Calculated properties

PBEsol run on La2MnCoSiGe (Pm, monoclinic), 2 + 2 superlattice finished: average bond length from Si to its 4 closest atoms = 2.336 Å, average bond length from Ge to its 4 closest atoms = 2.419 Å